First-principles data

SnS-type GeSe monolayer, structural relaxation initialized in a polar state
functional: r²SCAN
remark: not checked against measurements
valence band maximum with respect to the top-surface vacuum level: -5.145 eV
energy of the conduction band bottom with the top-side vacuum level set to zero: -3.346 eV

[SbF5(H2O)](aq), singlet state, octahedral geometry
functional: B3LYP-D4/C-PCM with no outer waters
bond length r(O-H) at the H bearing the most positive charge: 0.980 Å
zero-point vibrational energy (ZPVE): 93.9 kJ/mol
coordination number of Sb: 6

gas-phase dissociative ionization e⁻ + Al(nPr)Cl2 → AlCl2⁺ + nPr + 2 e⁻
functional: r2SCAN-D4//ωB97X-D3(BJ)
remark: not checked against measurements
Eth (thermochemical, 0 K): 11.03 eV

reaction CH3CH* + O* → CH3C* + OH* on the W(110) surface
functional: harmonic transition-state theory on RPBE//rev-vdW-DF2
log₁₀(k1/s⁻¹), forward step, per site with θ = 1 for each adsorbed reactant, T = 200 °C: 1.4
log₁₀(k1/s⁻¹), forward step, per site with θ = 1 for each adsorbed reactant, T = 300 °C: 3.5
log₁₀(k1/s⁻¹), forward step, per site with θ = 1 for each adsorbed reactant, T = 400 °C: 4.9
log10 of the site-normalized backward rate constant in s⁻¹ at unit coverages, 300 °C: 4.5

SnFI3 → SnI3 + F (gas phase)
functional: CCSD(T)//ωB97X-D3(BJ)
remark: not checked against measurements
bond strength (BDE, 0 K): 4.54 eV

clean TiN(100) surface, reaction [C6H6N]* + Ru(C6H6)(chd) → [C6H6N]Ru(C6H6)* + chd (Ru(C6H6)(chd) = (benzene)(1,3-cyclohexadiene)ruthenium) at a full inhibitor layer of aniline (bound by aniline → C6H6N* + ½ H2; 4.5 per nm²), less one molecule per cell,, in-plane cell area 1.78 nm², pressure of the gas 10 Pa
functional: transition-state theory on rev-vdW-DF2//r2SCAN+rVV10
remark: not checked against measurements; an unconfirmed saddle; its electronic state is in doubt; with estimated vibrations
Arrhenius activation energy for reaction from the adsorbed state (250 °C): 2.53 eV
log10(k/s⁻¹) from the adsorbed state at 250 °C: -11.3
decadic logarithm of the reaction probability per incident molecule at 250 °C: -24.5

magnesia (MgO) [Fm-3m], Co substitutional on Mg, 1×10^20 uncharged defects per cm³, each with 3 unpaired electrons
functional: HSE06 (partly with r2SCAN force constants) + T-matrix and Boltzmann transport
remark: the same calculation in r2SCAN missed its lab check; leaves out scattering by the defect's spin or reorientation
mean rate of pure mass-difference scattering of phonons by defects at 2 THz: 0.22 ns⁻¹
mean rate of pure mass-difference scattering of phonons by defects at 3 THz: 1.5 ns⁻¹
mean rate of pure mass-difference scattering of phonons by defects at 4 THz: 8.2 ns⁻¹
mean rate of pure mass-difference scattering of phonons by defects at 6 THz: 150 ns⁻¹
mean rate of pure mass-difference scattering of phonons by defects at 8 THz: 40 ns⁻¹
mean rate of pure mass-difference scattering of phonons by defects at 12 THz: 18 ns⁻¹

gas-phase dissociation Te(tBu)⁻ → Te⁻ + tBu
functional: ωB97M-V//ωB97X-D3(BJ)
remark: not checked against measurements
reaction energy for dissociation at 0 K: 1.84 eV